| Formula | System | Functional | Remark | Energy of the proposed path's top less that on the clean surface, both relative to the gas [eV] |
|---|---|---|---|---|
| SiH4* → SiH3* + H* on Ni/Si-terminated NiSi(111) with 1.3 iPr-amd per nm² | 1.54 nm² cell, iPr-amd: N,N'-diisopropylacetamidinate | r2SCAN+rVV10//rev-vdW-DF2 | the same calculation in rev-vdW-DF2 missed its lab check on clean surfaces' barriers; no saddle was found on the path; the clean surface's cell may differ in width; the clean surface's value is doubtful; it binds differently on the clean surface; the top lies below the separated reactants or products | -0.39 |